We ran hybrid DFT (HSE06) on monoclinic As4HfPt4Zr2 [#6] and found that its calculated energy gap is 0.00 eV.
We ran AM05 on W2MnPtNi2 [P4mm] and found that its calculated energy gap is 0.00 eV.
When monoclinic Hf2Mn2Si4VZr [#8] (+0.8% [010] uniaxial strain) is calculated with HISS+SOC, the calculated energy gap is 0.00 eV.
When orthorhombic MoO4P [#63] (P = 15 GPa) is calculated with PBEsol+SOC (remark: not the ground state), the calculated energy gap is 0.00 eV.
When monoclinic Pd5Ru [#12] is calculated with optB88-vdW, the calculated energy gap is 0.00 eV.
When tetragonal AlNb3 [#123] is calculated with hybrid DFT (HSE06), the calculated energy gap is 0.00 eV. Measurements on AlNb3 (Pm-3n) find a band gap of 0 eV (a metal, no gap).
When Sn5SSe3Te [I4mm] (+1% uniaxial strain along [001]) is calculated with HSE03, the calculated energy gap is 0.15 eV.
When orthorhombic ordered CuGa0.5Al0.5Se2 [#42] is calculated with hybrid DFT (HSE06), the calculated energy gap is 1.40 eV. When CuGa0.5Al0.5Se2 (alloy) is measured, the band gap is 2.21 eV (single crystal, 10 K, from A exciton series, wavelength-modulated reflectivity).